Calculated properties

When gaseous Cr(acac) (name: (acetylacetonato)chromium) is calculated with binary-encounter-Bethe (BEB) theory on Hartree-Fock orbitals with an ωB97M-V threshold (remark: not checked against measurements; Hartree-Fock's electronic state may differ from DFT's), the total electron-impact ionization cross section Q_ion(50 eV) is 15.4 Å², the total electron-impact ionization cross section Q_ion(70 eV) is 16.6 Å², the total electron-impact ionization cross section Q_ion(100 eV) is 16.5 Å², the total electron-impact ionization cross section Q_ion(200 eV) is 13.7 Å², the total electron-impact ionization cross section Q_ion(500 eV) is 8.35 Å² and the total electron-impact ionization cross section Q_ion(1000 eV) is 5.16 Å².
We ran r2SCAN with half a core hole on an O atom (neighbours Ga at 1.77 Å (which has 4 O), Ga at 1.80 Å (5 O)) in Ga2O3 with an amorphous structure (defect-free, melt-quenched sample 4, broadened by 1 eV, energy scale aligned to the experimental peak of ZnO) (remark: not checked against measurements; a learned potential made the glass) and found that its O K-edge absorption intensity at the top of peak 1 of 2 (as a cross section) is 1.23 Mb and its peak absorption cross section at the oxygen K edge (2nd peak out of 2) is 0.78 Mb.
We ran rev-vdW-DF2//r2SCAN+rVV10 on the reaction O-H* + BCl3 → O-BCl2* + HCl on methylated amorphous SiO2 (a model of SiOCH), with 2.8 Si-CH3 and 1.4 OH per nm² (1.45 nm² cell) (remark: r2SCAN+rVV10 missed its lab check on barriers; one patch of a glass that a learned potential made; the slab may have a lower form) and found that its surface reaction barrier starting from the adsorbed state is 0.51 eV and its ETS − E(separated reactants) is 0.19 eV.
When a Zn atom (bonded to 4 O; 3.51 Å from the defect) at interstitial H (charge -1; as a hydroxyl; nearest metals In at 2.6 Å, Zn at 2.6 Å, In at 2.6 Å, Zn at 2.7 Å and In at 2.9 Å) in amorphous oxide of In and Zn in the atomic ratio 1:1 is calculated with r2SCAN (remark: not checked against measurements; a learned potential made the glass; it may ionize in a larger cell; metals trap two of the electrons, and in HSE06 such forms are almost never as stable as charge +1; without the cell's charged background, about 0.2 eV higher per unit of positive charge; with the core hole its sign may differ), the ΔEB(Zn 1s, initial state) with respect to the pristine-film Zn average is -0.06 eV and the initial-state ΔBE(Zn 1s) vs. the same atom without the defect is -0.05 eV.